DFT results

gas-phase dissociative ionization e⁻ + Ni(CO)2(py) → Ni(CO)2 + pyridine⁺ + 2 e⁻, py: pyridine / PBE0-D3(BJ)//ωB97X-D3(BJ) (remark: not checked against measurements) / reaction threshold energy from thermochemistry at 0 K: 10.02 eV
C2H4 adsorbed on Ir(111), with a quarter layer of O in fcc hollows (2×2), coverage 0.98 per nm², intact / rev-vdW-DF2 / shortest interfacial C-Ir bond, adsorbate C to substrate Ir: 2.21 Å